Simulation summary

[DFT (r2SCAN)] cubic Ru (space group Fm-3m), shear plane (111), shear direction [11-2], constant isotropic confining pressure 4 GPa, all other stresses relaxed, stress and strain zeroed after pressurization: distance between the Ru-Ru neighbours that the load stretches most (at 0% shear strain) = 2.666 Å, distance between the Ru-Ru neighbours that the load stretches most (at 1.4% shear strain) = 2.682 Å, distance between the Ru-Ru neighbours that the load stretches most (at 3.5% shear strain) = 2.707 Å, distance between the Ru-Ru neighbours that the load stretches most (at 7% shear strain) = 2.751 Å